Computed values

Within r2SCAN, Hf<sub>0.93</sub>Al<sub>0.07</sub>O<sub>x</sub>N<sub>y</sub> glass (N/(N+O) = 0.05) (remark: a learned potential made the glass) is found to have a static dielectric constant of 19.0.
Ta<sub>2</sub>O<sub>5</sub>-Al<sub>2</sub>O<sub>3</sub>-SiO<sub>2</sub> glass (26.3 mol% Al<sub>2</sub>O<sub>3</sub> and 24.6 mol% SiO<sub>2</sub>, balance Ta<sub>2</sub>O<sub>5</sub>) was studied in r2SCAN (remark: a learned potential made the glass), where its static dielectric constant equals 13.2.
amorphous Al62Sr38 oxide was studied in r2SCAN with HSE06's shift (remark: a learned potential made the glass), where its calculated Tauc gap equals 5.09 eV and its refractive index at 633 nm equals 1.681.
Within HSE06, Ge<sub>22.5</sub>Sb<sub>13</sub>Se<sub>64.5</sub> glass (remark: a learned potential made the glass) is found to have a calculated gap without tail states of 2.29 eV.
amorphous Hf74Y15Ti11 oxide was studied in r2SCAN (remark: a learned potential made the glass), where its static dielectric constant equals 21.0.
Within r2SCAN, glassy B<sub>14</sub>Co<sub>11</sub>Fe<sub>75</sub> (remark: a learned potential made the glass) is found to have a density of 7.564 g/cm³, a mean coordination of 12.4, a mean bond length of 2.505 Å and a formation energy of 0.0481 eV/atom.
Within r2SCAN+rVV10, In<sub>2</sub>O<sub>3</sub>-SnO<sub>2</sub>-ZrO<sub>2</sub> glass (30.7 mol% In<sub>2</sub>O<sub>3</sub> and 30.1 mol% ZrO<sub>2</sub>, balance SnO<sub>2</sub>) (remark: a learned potential made the glass) is found to have a density of 6.531 g/cm³, a Young's modulus of 119 GPa, a mean coordination of the cations of 5.96, a mean bond length of 2.128 Å and a formation energy of -2.23 eV/atom.
Within r2SCAN, glassy Zr<sub>0.8</sub>Cu<sub>0.2</sub> (remark: a learned potential made the glass) is found to have a density of 6.789 g/cm³, a mean coordination of 12.2, a mean bond length of 3.090 Å and a formation energy of 0.0447 eV/atom.
Within r2SCAN+rVV10, Y<sub>2</sub>O<sub>3</sub>-ZrO<sub>2</sub>-Ta<sub>2</sub>O<sub>5</sub> glass (33.6 mol% Y<sub>2</sub>O<sub>3</sub> and 15.7 mol% Ta<sub>2</sub>O<sub>5</sub>, balance ZrO<sub>2</sub>) (remark: a learned potential made the glass) is found to have a density of 6.145 g/cm³, a Young's modulus of 127 GPa, a mean coordination of the cations of 6.53, a mean bond length of 2.192 Å and a formation energy of -3.64 eV/atom.
ZrO<sub>2</sub>-La<sub>2</sub>O<sub>3</sub>-SiO<sub>2</sub> glass (26.9 mol% SiO<sub>2</sub> and 17 mol% La<sub>2</sub>O<sub>3</sub>, balance ZrO<sub>2</sub>) was studied in r2SCAN with HSE06's shift (remark: a learned potential made the glass), where its calculated Tauc gap equals 5.50 eV and its refractive index at 633 nm equals 1.986.
As<sub>30</sub>S<sub>27</sub>Se<sub>27</sub>Si<sub>16</sub> glass was studied in r2SCAN with HSE06's shift (remark: a learned potential made the glass; this method failed a lab check: Tauc gap, between like materials), where its calculated Tauc gap equals 1.89 eV.
Within r2SCAN+rVV10, amorphous Si64N18C10H8 at 2.535 g/cm³ (remark: a learned potential made the glass) is found to have a Young's modulus of 156 GPa, a mean bond length of 2.065 Å, a formation energy of -0.138 eV/atom and a pressure of -0.37 GPa.
Hf<sub>0.7</sub>La<sub>0.23</sub>Al<sub>0.07</sub>O<sub>x</sub>N<sub>y</sub> glass (N/(N+O) = 0.43) was studied in r2SCAN with HSE06's shift (remark: a learned potential made the glass), where its calculated Tauc gap equals 3.28 eV and its refractive index at 633 nm equals 2.356.
Within r2SCAN+rVV10, amorphous Hf67Si27Al6 oxide (remark: a learned potential made the glass) is found to have a density of 7.179 g/cm³, a Young's modulus of 124 GPa, a mean coordination of the cations of 5.61, a mean bond length of 2.000 Å and a formation energy of -3.46 eV/atom.
amorphous Si76Al24 oxynitride with 19% N was studied in r2SCAN+rVV10 (remark: a learned potential made the glass), where its density equals 2.617 g/cm³, its Young's modulus equals 115 GPa, its mean coordination of the cations equals 4.04, its mean bond length equals 1.687 Å and its formation energy equals -2.57 eV/atom.
Within r2SCAN with HSE06's shift, amorphous Nb53Ga33Ti14 oxide (remark: a learned potential made the glass) is found to have a calculated Tauc gap of 4.27 eV and a refractive index at 633 nm of 2.100.
SnO<sub>2</sub>-SiO<sub>2</sub>-ZnO-In<sub>2</sub>O<sub>3</sub> glass (30.9 mol% SiO<sub>2</sub>, 15.5 mol% ZnO and 3.1 mol% In<sub>2</sub>O<sub>3</sub>, balance SnO<sub>2</sub>) was studied in r2SCAN (remark: a learned potential made the glass), where its static dielectric constant equals 11.2.
Within r2SCAN, ZrO<sub>2</sub>-La<sub>2</sub>O<sub>3</sub>-SiO<sub>2</sub>-Al<sub>2</sub>O<sub>3</sub> glass (32.1 mol% SiO<sub>2</sub>, 16 mol% La<sub>2</sub>O<sub>3</sub> and 7.4 mol% Al<sub>2</sub>O<sub>3</sub>, balance ZrO<sub>2</sub>) (remark: a learned potential made the glass) is found to have a static dielectric constant of 15.6.
Se<sub>76</sub>Si<sub>24</sub> glass was studied in r2SCAN with HSE06's shift (remark: a learned potential made the glass), where its refractive index at 1550 nm equals 2.206.
Within r2SCAN, SiO<sub>2</sub>-Al<sub>2</sub>O<sub>3</sub>-SrO glass (24.2 mol% Al<sub>2</sub>O<sub>3</sub> and 22.4 mol% SrO, balance SiO<sub>2</sub>) (remark: a learned potential made the glass) is found to have a static dielectric constant of 6.75.
Within r2SCAN+rVV10, Ti<sub>0.8</sub>Hf<sub>0.13</sub>Ta<sub>0.07</sub>O<sub>2.035</sub> glass (remark: a learned potential made the glass) is found to have a density of 5.098 g/cm³, a Young's modulus of 136 GPa, a mean coordination of the cations of 5.83, a mean bond length of 1.973 Å and a formation energy of -3.33 eV/atom.
Within r2SCAN with HSE06's shift, Si<sub>0.89</sub>Ba<sub>0.11</sub>O<sub>1.89</sub> glass (remark: a learned potential made the glass) is found to have a calculated Tauc gap of 6.74 eV and a refractive index at 633 nm of 1.508.
Si<sub>0.63</sub>Ca<sub>0.37</sub>O<sub>x</sub>N<sub>y</sub> glass (N/(N+O) = 0.48) was studied in r2SCAN with HSE06's shift (remark: a learned potential made the glass), where its calculated Tauc gap equals 5.08 eV and its refractive index at 633 nm equals 1.836.
Within r2SCAN, S<sub>8</sub>Sb<sub>5</sub>Si<sub>42</sub>Te<sub>45</sub> glass (remark: a learned potential made the glass) is found to have a static dielectric constant of 11.9.
Within r2SCAN, Ag<sub>10</sub>Ge<sub>21</sub>Se<sub>37</sub>Si<sub>32</sub> glass (remark: a learned potential made the glass) is found to have a static dielectric constant of 18.0.
Hf<sub>0.88</sub>Te<sub>0.12</sub>O<sub>2</sub> glass was studied in r2SCAN (remark: a learned potential made the glass), where its static dielectric constant equals 19.0.
Within r2SCAN with HSE06's shift, Ge<sub>28</sub>Sb<sub>12</sub>Si<sub>8</sub>Te<sub>52</sub> glass (remark: a learned potential made the glass) is found to have a refractive index at 1550 nm of 4.312.
In<sub>2</sub>O<sub>3</sub>-Al<sub>2</sub>O<sub>3</sub>-Ga<sub>2</sub>O<sub>3</sub>-SnO<sub>2</sub> glass (15 mol% Al<sub>2</sub>O<sub>3</sub>, 14 mol% Ga<sub>2</sub>O<sub>3</sub> and 13.1 mol% SnO<sub>2</sub>, balance In<sub>2</sub>O<sub>3</sub>) was studied in r2SCAN with HSE06's shift (remark: a learned potential made the glass), where its refractive index at 633 nm equals 2.018.
Within r2SCAN+rVV10, C<sub>0.81</sub>H<sub>0.19</sub> glass (2.206 g/cm3) (remark: a learned potential made the glass) is found to have a Young's modulus of 224 GPa, a mean coordination of 3.17, a mean bond length of 1.432 Å, a formation energy of 0.390 eV/atom and a pressure of 7.5 GPa.
Within r2SCAN, Si<sub>0.53</sub>Ca<sub>0.36</sub>Al<sub>0.11</sub>O<sub>x</sub>N<sub>y</sub> glass (N/(N+O) = 0.48) (remark: a learned potential made the glass) is found to have a static dielectric constant of 10.2.
Ta<sub>2</sub>O<sub>5</sub>-TiO<sub>2</sub>-TeO<sub>2</sub> glass (19 mol% Ta<sub>2</sub>O<sub>5</sub> and 8.3 mol% TiO<sub>2</sub>, balance TeO<sub>2</sub>) was studied in r2SCAN with HSE06's shift (remark: a learned potential made the glass), where its calculated Tauc gap equals 3.76 eV and its refractive index at 633 nm equals 2.149.
SnO<sub>2</sub>-Al<sub>2</sub>O<sub>3</sub>-In<sub>2</sub>O<sub>3</sub>-Ga<sub>2</sub>O<sub>3</sub> glass (19.4 mol% Al<sub>2</sub>O<sub>3</sub>, 18.6 mol% In<sub>2</sub>O<sub>3</sub> and 17.1 mol% Ga<sub>2</sub>O<sub>3</sub>, balance SnO<sub>2</sub>) was studied in r2SCAN (remark: a learned potential made the glass), where its static dielectric constant equals 13.2.